According to r2SCAN meta-GGA, a substitutional aluminum impurity at the tin site (AlSn) (site 1 of 2) in ordered Ge₁.₅SnSi₀.₅N₄ (Pm) (1 in 4) has a ΔE_sub of -2.78 eV.